1. Hf2BeGeTe (P-6m2), element: Ge: r2SCAN+rVV10, harmonic one-dimensional root-mean-square displacement of germanium at 298 K from dispersion-corrected r2SCAN 0.065 Å